When the initial uptake of SiCl4 with no inhibitor on bare Si(100), with buckled dimers (p(2×2)) versus amorphous Si3N4 with 4.3 NH2 and 4.3 NH per nm² (p_precursor = 10 Pa) is calculated with transition-state theory on optB88-vdW//r2SCAN+rVV10 (no better than guessing on published processes) (remark: r2SCAN+rVV10 missed its lab check on sticking probabilities; first steps on ideal surfaces, not a film's selectivity; one patch of a glass that a learned potential made; the slab has a lower form; this approach missed its lab check on selectivity; uptake on bare Si may be too low), the log10 of the uptake rate on bare Si over that on Si3N4 (400 °C) is -1.4, the log10 of the uptake rate on bare Si over that on Si3N4 (500 °C) is -1.2 and the log10 of the uptake rate on bare Si over that on Si3N4 (600 °C) is -1.8.